rev-vdW-DF2 gives Ru(PF2)2(PF3) on the (0001) surface of ruthenium (remark: a ligand is bound by another atom than usual) a shortest bond from adsorbate Ru to surface Ru of 2.65 Å, a shortest bond from adsorbate P to surface Ru of 2.17 Å, a longest F-P bond length within the adsorbate of 1.70 Å, a Ru-F bond length within the adsorbate of 2.25 Å and a Ru-P bond length within the adsorbate of 2.25 Å.